Simulation summary

amorphous Al₂Ti₂O₇–Ge interface | dielectric-dependent PBE0 (remark: a learned potential made the glass; this method failed its lab check) | calculated E_g,ins: 5.570 eV
amorphous Zr₀.₈Dy₀.₂O₁.₉–InGaAs₂ interface | dielectric-dependent PBE0 (remark: a learned potential made the glass; this method failed its lab check; 4f levels left out) | calculated E_g,ins: 5.566 eV
amorphous La₀.₉Sr₀.₁O₁.₄₅–GaN interface | dielectric-dependent PBE0 (remark: a learned potential made the glass) | calculated E_g,ins: 4.709 eV
amorphous Lu2O3 on 4H-SiC | dielectric-dependent PBE0 (remark: a learned potential made the glass) | calculated E_g,ins: 5.494 eV
amorphous Sc₀.₆Ti₀.₄O₁.₇–4H-SiC interface | dielectric-dependent PBE0 (remark: a learned potential made the glass) | calculated E_g,ins: 5.231 eV
amorphous Al0.5Si0.5O1.07N0.46 on Ga2AsP | dielectric-dependent PBE0 (remark: a learned potential made the glass; this method failed its lab check) | calculated E_g,ins: 6.415 eV
amorphous B2Ti2O7 on AlGaAs2 | dielectric-dependent PBE0 (remark: a learned potential made the glass; this method failed its lab check) | calculated E_g,ins: 6.172 eV
amorphous Sr0.8Si0.2O1.2 on InP | dielectric-dependent PBE0 (remark: a learned potential made the glass; this method failed its lab check) | calculated E_g,ins: 5.088 eV